According to r²SCAN + transition-state theory with a kT/h prefactor, an N dangling bond (backed by two Si) near the interface of Si₃N₄ on Si(001) (3.3 Å into the amorphous Si3N4 from interface 1, total charge 0, reaction: N• + H2 → N-H + H) (remark: one path at one site in one model; an end point may not be fully relaxed; more than one step, with one saddle converged; not checked against measurements) has a log10 kr (s⁻¹, ZPE-corrected, T = 125 °C) of 10.0 and a log10 kr (s⁻¹, ZPE-corrected, T = 400 °C) of 11.4.
According to ωB97M-V/SMD//B3LYP-D4, the aqueous cleavage of the Zn-O bond of Zn(OH)(H2O)2-OIn(OH)2(H2O) (a cluster model of an oxide of In, Ga, Zn or Sn, such as IGZO or ITO) by oxalic acid (3 additional explicit water molecules, 1 M etchant, pathway in which the metal first binds the incoming group) (remark: this method missed its lab check; rough, as its top isn't a saddle; the metal has fewer neighbors than in many solids, so may react far more easily than its film; the metal may hold too few waters; ωB97M-V's barriers on metals are below measured ones; forms with a further bridge, which can be much lower, were left out) has an activation free energy at 25 °C (largest rise from the reactants or any earlier minimum) of 43.2 kJ/mol and a log₁₀(k_TST/s⁻¹) per bond (25 °C, [etchant] = 1 M) of 5.2.
At the B2GP-PLYP-D3(BJ)//ωB97X-D3(BJ) level, the C₂F₅⁺ + Cl + 2e⁻ channel in electron ionization of gaseous C₂F₅Cl (parent molecule: chloropentafluoroethane) (remark: this method's mean absolute error is over its lab check's limit) shows a thermochemical onset at 0 K of 12.78 eV.
According to r2SCAN, an extra Li atom in organosilicate glass (SiCOH) with one methyl group to three Si (charge +1, mean over cells) (remark: the glass is a bond-switching model) has a Bader charge of Li at the transition state of migration of 0.93 e, a total magnetic moment at the transition state of migration of 0 μB, a distance between Li and the closest neighboring atom in the activated state of migration of 1.99 Å and a transition-state strain energy of the glass matrix for migration of 0.61 eV.
At the r²SCAN ΔSCF level, an O atom (neighbours Ga at 1.93 Å (which has 4 O), Zn at 1.93 Å (4 O), In at 2.10 Å (5 O), Zn at 2.34 Å (5 O); H at 2.04 Å; 1.78 Å from the defect) at an O vacancy holding one H (charge -1; as H on metal; the missing O was bonded to 1 In, 1 Ga and 2 Zn; nearest metals Ga at 1.2 Å, Ga at 1.7 Å, Ga at 2.8 Å, Zn at 3.0 Å and In at 3.3 Å) in amorphous InGaZnO4 (cooled at 3 K/ps) (remark: not checked against measurements; a learned potential made the glass; it may ionize in a larger cell; metals trap two of the electrons, and in HSE06 such forms are almost never as stable as charge +1; without the cell's charged background, about 0.2 eV higher per unit of positive charge) shows a ΔEB(O 1s) with respect to the pristine-film O average of -0.72 eV.
According to HSE06, self-trapped holes (a peroxide at charge +2) in amorphous In-Ga oxide (In:Ga = 3:1) (on atoms within a few Å of an O site at the top of the valence band, originally bonded to In at 2.02 Å, In at 2.05 Å, In at 2.10 Å) (remark: a learned potential made the glass; not checked against measurements, and a related check on crystals missed; a single hole may be bound too weakly; one site in one model) has an effective electron–electron correlation energy U of -0.81 eV.
According to LAK + Boltzmann transport with a constant mean free path, Li₂In (space group Cmcm) (r2SCAN cell and atomic positions, with b > a > c) (remark: not checked against measurements) has a three-axis average of the transverse orbital MR at a field-mean free path product of 100 T nm of 1.8 %, a three-axis average of the transverse orbital MR at a field-mean free path product of 1000 T nm of 36 %, an orbital LMR at B × MFP = 100 T nm (mean of three axes) of 0.46 % and an orbital LMR at B × MFP = 1000 T nm (mean of three axes) of 11 %.
At the LAK level, NbRh (space group P2/m) (remark: not checked against measurements; the lattice has imaginary phonons at 295 K in one or more functionals) shows a total Fermi surface area, summed over both spins of 39.0 Å⁻², an average Fermi velocity of 4.78 ×10⁵ m/s and a DOS at EF of 0.941 states/(eV atom).
At the PBEsol level, the [001]-oriented step edge on the (110) face of nickel monoaluminide (space group Pm-3m) (single-height unreconstructed steps separated by 6.1 Å terraces on (210), edge termination ranked second in stability by PBEsol at the centre of the chemical potential window, lowest coordination number 8 on Ni, 0.5 Al atoms missing per period with respect to bulk and terraces) shows a step relaxation energy per period (unrelaxed minus relaxed) of 31 meV, an excess broken bonds over the flat terrace per repeat unit of the step edge (bond length ≤ 2.98 Å) of 2, a unit cell length along the step edge of 2.86 Å and a step height of 2.02 Å.
According to r²SCAN+rVV10, wurtzite-type AlN with magnesium substituted on 12.5% and tungsten on 4.17% of the cation sites (zero pressure, one Al₄₀Mg₆W₂N₄₈ SQS) has a mean basal-plane Born effective charge of N (⊥ c) of -2.52 e and an average Born effective charge of N along the c axis of -2.72 e.
According to r2SCAN, an O atom (bonded to 4 Zn; 2.90 Å from the defect) at interstitial H (charge +1; as a hydroxyl; nearest metals Zn at 2.4 Å, Zn at 2.6 Å, Zn at 2.6 Å, In at 2.7 Å and Zn at 2.8 Å) in amorphous In-Zn mixed oxide with a molar In-to-Zn ratio of 1:2 (remark: not checked against measurements; a learned potential made the glass; without the cell's charged background, about 0.2 eV higher per unit of positive charge; with the core hole its sign may differ) has an initial-state O 1s core-level binding energy shift relative to the O average in the defect-free film of 0.24 eV and an initial-state oxygen 1s core-electron binding energy minus that of the same atom without the defect of 0.12 eV.
According to r²SCAN on HSE06 geometries, the Ti interstitial in c-elemental silicon (q = +2, S = 1, approx. C3v) has a net unpaired spin on all silicon atoms combined of 0.77 electrons and a net unpaired spin on all titanium atoms combined of 1.23 electrons.
At the r2SCAN level, wurtzite-type AlN with gallium substituted on 16.7% and lanthanum on 16.7% of the cation sites (stress-free, Al₃₂Ga₈La₈N₄₈ SQS supercell, one configuration, monodomain) (remark: not checked against measurements) shows a C11 of 278 GPa, a C12 of 123 GPa, a C13 of 99 GPa, a C33 of 306 GPa and a C44 of 78 GPa.
According to scalar-relativistic r²SCAN, the isolated neutral Cs–W diatomic system (lowest-energy electronic solution found, classical scattering integral over the repulsive part of the pair potential, Cs impact on W at rest, energy as E_lab) (remark: not checked against measurements) has an elastic stopping cross section at 172 eV of 496 eV Å², an elastic stopping cross section at 517 eV of 959 eV Å², an elastic stopping cross section at 1723 eV of 1820 eV Å² and an elastic stopping cross section at 5169 eV of 3070 eV Å².
According to HSE06 on r²SCAN geometries, an O atom (bonded to 1 In and 2 Ga; to 2 In and 2 Ga without the defect; 2.57 Å from the defect) at an O vacancy holding two H (charge +2; as one H on metal and a hydroxyl; the missing O was bonded to 2 Ga and 1 Zn; nearest metals Ga at 1.8 Å, Ga at 1.9 Å, Zn at 2.1 Å, Ga at 2.5 Å and Ga at 3.7 Å) in amorphous In-Ga-Zn-O (In:Ga:Zn = 2:1:1) (remark: such values missed their lab check; a learned potential made the glass) has a C_Q(¹⁷O) of 4.48 MHz.
According to RPBE + Boltzmann transport, YAu₂Si₂ (space group I4/mmm) (remark: the same calculation in r2SCAN missed its lab check) has a phonon-limited electrical resistivity along a at 295 K of 19.8 μΩ-cm, a phonon-limited electrical resistivity along c at 295 K of 17.7 μΩ-cm and a ρph,avg at 295 K (average over directions) of 19.0 μΩ-cm.
According to HSE06, an O atom (bonded to 1 Ga at 1.97 Å and 2 In at 2.12 to 2.17 Å; 2.0 Å into the amorphous InGaZnO4 from the interface) in a stack of amorphous HfO2 on amorphous InGaZnO4 (remark: one small model of the interface) has an IAO atomic charge of oxygen in the electronic ground state of -0.84 e.
According to PBE0-D3(BJ)//ωB97X-D3(BJ), gaseous SiCl3(OMe) (name: trichloro(methoxy)silane) (remark: not checked against measurements) has a vertical IE of 11.00 eV, a first adiabatic ionization energy of 10.40 eV, an adiabatic electron affinity (EA_a) of 0.44 eV and a VDE (anion) of 2.60 eV.
According to r²SCAN+rVV10, h-BN-like Al₀.₆₇Sc₀.₃₃N with 16.7% Ga substitution on the cation sublattice, layers constrained to be planar (zero pressure, one Al₂₄Sc₁₆Ga₈N₄₈ SQS) has a volume per cation of 22.19 Å3 and an axial ratio c/a of 1.265.
According to r²SCAN+rVV10, the reaction MoO2Cl2 → MoO2Cl* + Cl* on amorphous HfO₂ surface bearing 6.7 OH groups per nm² (supercell area of 1.19 nm²) (remark: one patch of a glass that a learned potential made; other bonds change too; the saddle may be that of another motion) has a QTAIM charge of the reacting Hf atom at the transition state of 2.70 e, a QTAIM charge of the reacting O atom at the transition state of -1.09 e, a QTAIM charge of the reacting Mo atom at the transition state of 2.59 e and a QTAIM charge of the reacting Cl atom at the transition state of -0.74 e.
At the r2SCAN level, Mg on the Hf site in hafnium zirconate (space group Pc) (spin-polarized, total moment 1 μB at charge state -1 and 0 μB at charge state -2) (remark: one charge is never the lowest (negative U); from an extrapolated curve; such values missed their lab check) shows a lattice relaxation energy in charge state -1, starting from the relaxed structure of charge state -2 of 0.82 eV and a Huang–Rhys factor on the q = -1 potential energy surface, starting from the q = -2 structure of 21.
At the PBEsol on HSE06 geometries level, an O vacancy with added N (charge 0; spin moment 1 μB; 0.6 Å into the amorphous InGaZnO4 from the interface; nearest its centre are N at 0.0 Å, Al at 1.8 Å and Ga at 2.0 Å) in a stack of amorphous InGaZnO₄ capped with amorphous Al₂O₃ (remark: atoms' shifts narrowly missed their lab check; one small model of the interface) shows an initial-state O 1s XPS shift produced by the defect at a single atomic site 3.3 Å from its center of -0.23 eV, an initial-state O 1s XPS shift produced by the defect at a single atomic site 3.7 Å from its center of -0.19 eV and an initial-state In 3d XPS shift produced by the defect at a single atomic site 3.8 Å from its center of -0.12 eV.
According to HSE06, interstitial C in monoclinic ZrO2 (space group P21/c) (charge -1, spin 1/2, about C1 symmetry, nucleus: O with 3 Zr at 2.06 to 2.10 Å, 3.58 Å from the atom with the most spin) (remark: this charge is never the stable one) has a principal component of A(¹⁷O) with the smallest absolute value of -1.62 MHz, an intermediate-magnitude principal value of the ¹⁷O hyperfine tensor of -1.75 MHz, a ¹⁷O A-tensor eigenvalue of largest magnitude of -10.4 MHz and a core correction A1c to the ¹⁷O Fermi-contact hyperfine coupling of 2.17 MHz.
According to PBEsol, vacancies created by randomly removing Si atoms in diplatinum silicide (space group I4/mmm) (18% of Si sites, equivalent to 6.1 per 100 total lattice sites) (remark: even the perfect host changes shape in PBEsol, so it may not keep this structure) has a D_calc of 15.6 g/cm3 and a ΔV/V0 vs. the defect-free crystal with equal site count (uncertainty ≥ 0.5 percentage points) of -4.2 %.
According to ωB97M-V//ωB97X-D3(BJ), the gas-phase reaction SiH₂I₂ + HCOOH → SiH₂IOCHO + HI has an enthalpy of reaction at 298 K of -9.9 kJ/mol, a ΔG of reaction at 100 °C and 1 bar of -5.3 kJ/mol, a ΔG of reaction at 200 °C and 1 bar of -4.1 kJ/mol, a ΔG of reaction at 300 °C and 1 bar of -3.1 kJ/mol and a ΔG of reaction at 400 °C and 1 bar of -2.1 kJ/mol.
At the HSE06 level, a vacancy on the O sublattice in alpha-quartz silicon(IV) oxide (space group P3₂21) (charge -1, spin 1/2, about C1 symmetry, nucleus: Si with 3 O at 1.67 to 1.70 Å and 1 Si at 2.43 Å, with the most spin) (remark: a lower, rearranged state exists; the isotropic part lacks core polarization) shows a ²⁹Si Fermi contact term of -660 MHz and an anisotropic HF interaction constant b for ²⁹Si (defined by A∥ = a + 2b) of -31.5 MHz.
According to r²SCAN+rVV10, the band of the bend of NH bonded to two Si (mixed with the Si-N stretch of NH2 bonded to Si; the 3rd highest in wavenumber of 4 such; one mode per cell) at the reacting site after the step N-HfCl3* + NH3 → N-HfCl2(NH2)* + HCl (earlier: HfCl4 binds at N-H and loses Cl as HCl) on β-Si₃N₄(0001) surface terminated with 6.0 NH₂ and 6.0 NH per nm² (simulation cell of 1.5 nm²) (remark: the product may have lower forms) has a participation of the named motion in the band of 25 %.
According to PBEsol, h-BN-like Al₀.₇₅Sc₀.₂₅N with 33.3% Ga substitution on the cation sublattice, layers constrained to be planar (zero pressure, one Al₂₀Ga₁₆Sc₁₂N₄₈ SQS) (remark: not checked against measurements) has an energy difference from the wurtzite phase, E − E_wurtzite of 171.4 meV per formula unit.
At the r²SCAN-D4//ωB97X-D3(BJ) level, gaseous VO (name: vanadium monoxide) (remark: the doublet is spin-contaminated, so the true gap may differ much) shows a ΔE_elec (doublet − quartet) of 0.92 eV.
According to r²SCAN+rVV10, the reaction Zr-O + HF → Zr-F + H-O of one molecule with one Zr-O bond in a-Zr₂Al₂O₇ (at one 2.03 Å bond picked for a low transition state, with the attacked Zr bonded to 7 O, and the leaving O to 1 Al and 2 Zr at angles of 104° and 129° to the bond, before the molecule comes) (remark: a learned potential made the glass) has a net Bader charge of the zirconium atom under attack of 2.66 e and a net Bader charge on the departing O of -1.46 e.
At the RPBE//rev-vdW-DF2 level, the reaction Ni(cyclo[CCHCHCHCH])(CH2CHCH2)* → Ni(CH2CHCH2)* + cyclo[CCHCHCHCH]* on Ni/Si-terminated NiSi(111) (remark: this method puts whole depositions too far uphill) shows a ΔE_rxn (species adsorbed separately) of -0.53 eV.
At the r²SCAN+rVV10 level, HfO₂:Cd (Pca2₁, 6.25% cation-site substitution, 3.12% of O sites vacant for charge balance) (stress-free, one Hf₃₀Cd₂O₆₂ SQS, monodomain, 1 = long axis, 3 = polarization direction with fluorite as the nonpolar reference) (remark: not checked against measurements) shows a stress-form piezoelectric constant (e33) of -1.14 C/m2, a stress-form piezoelectric constant (e31) of -1.18 C/m2, a stress-form piezoelectric constant (e32) of -1.36 C/m2, a stress-form piezoelectric constant (e15) of -0.13 C/m2 and a stress-form piezoelectric constant (e24) of 0.52 C/m2.